## *SiClI → *SiCl + *I on C54-TiSi2(111) (Si-terminated)
optB88-vdW//rev-vdW-DF2 results
remark: the same calculation in rev-vdW-DF2 missed its lab check
activation energy from the adsorbed reactant: 0.44 eV

## gas-phase dissociative ionization e⁻ + SnMe(NH2)3 → Sn(NH2)3⁺ + CH3 + 2 e⁻
B2GP-PLYP-D3(BJ)//ωB97X-D3(BJ) results
remark: not checked against measurements; a structure keeps a stray imaginary mode
0 K thermochemical threshold energy: 9.31 eV

## a Ga dangling bond (backed by two As and one O) near the interface of Al2O3 on cation-terminated In0.5Ga0.5As(001), 0.5 Å into the In0.5Ga0.5As from interface 1, the upper cation-terminated (001) face of In0.5Ga0.5As against Al2O3, total charge 0, reaction: Ga-H → bare Ga + H in a nearby bond
HISS + transition-state theory with a kT/h prefactor results
remark: one path at one site in one model; the bonds that change differ from those named; not checked against measurements
base-10 logarithm of the zero-point-corrected forward rate in s⁻¹ at 125 °C: -11.3
base-10 logarithm of the zero-point-corrected forward rate in s⁻¹ at 400 °C: -1.2

## the reaction C2H4* → 2 CH2* on Ru(0001)
rev-vdW-DF2 results
remark: this method missed its lab check
activation energy from the adsorbed reactant: 0.97 eV
transition-state energy referenced to the vapor-phase reactant: -0.48 eV